Calculated properties

TaMo7N8 (space group P3m1) was studied in revPBE, where its DOS near EF (about ±0.4 eV) equals 0.455 states/eV per atom.
Within PBE, Ge2SiC (space group Pmm2) is found to have a lattice constant a of 3.184 angstrom, a cell parameter along the b axis of 3.828 angstrom and a cell parameter along the c axis of 5.385 angstrom.
A free-standing 2D crystal of W2S3Se (space group Cm) (1L) was studied in PBE, where its average electron effective mass equals 0.39 m0.
An O-for-C substitution (site 3 of 3) in Hf8C5 (space group R-3m) (1-in-10 replacement) was studied in r2SCAN, where its substitutional energy equals -3.58 eV.
Within AM05, a neutral missing O atom in VO2(R) (24-site supercell) is found to have a DOS near EF (about ±0.4 eV) of 0.576 states/eV per atom, a spin polarization ratio near the Fermi energy of 46.14 % and a maximum spin magnetic moment on a single atom of 1.281 μB.
an antifluorite Li2Se(111) slab (d_slab = 17.4 Å) was studied in r2SCAN, where its average distance from each atom to its closest neighbor equals 2.572 angstrom, its height difference between the highest and lowest nuclei in the film equals 15.20 angstrom and its closest atom–atom distance equals 2.531 angstrom.
a L11 NiCu(10-10) slab (space group R-3m) (d_slab = 5.7 Å) was studied in PBEsol, where its average distance from each atom to its closest neighbor equals 2.408 angstrom, its height difference between the highest and lowest nuclei in the film equals 4.787 angstrom and its closest atom–atom distance equals 2.350 angstrom.
Within r2SCAN, a Sb-for-S substitution in a sheet of WSSe (1-in-12 replacement) (remark: doubtful) is found to have an E_vac − EF of 5.16 eV.
a Ta2AsP(010) slab (space group Imm2) (d_slab = 10.2 Å) was studied in PBEsol, where its E_vac − EF equals 4.73 eV.
A free-standing 2D crystal of 1T-TiSe2 (1L) was studied in rev-vdW-DF2, where its DOS near EF (about ±0.2 eV) equals 0.281 states/eV per atom.
A Bi-for-Te substitution in SnPbTe2 (space group R-3m) (1-in-14 replacement) was studied in PBEsol, where its substitutional energy equals 1.15 eV.
Within LDA, the (11-20) surface of Sn2SeTe (space group R-3m) (8.7 Å film) is found to have an electron affinity (EA) of 4.26 eV.